{"compound": "BaSi(PO4)2", "space_group": "No. 12", "system": "K-on-Ba substitution (K_Ba), at the defect's most favorable μ limit", "method": "r2SCAN with HSE06 band edges", "remark": "further charges may be stable", "defect formation energy at mid-gap [eV]": -1.18}
{"compound": "SrScSi4N7", "space_group": "No. 186", "system": "neutral N vacancy (V_N), N-rich growth conditions, 6c site at fractional coordinates (0.49, 0.51, 0.74)", "method": "DFT (r2SCAN)", "unrelaxed defect formation energy [eV]": 5.02, "net moment change [μ_B]": 1}